r²SCAN run on monoclinic UTl₃KO₅ (#8) finished: computed band gap = 1.62 eV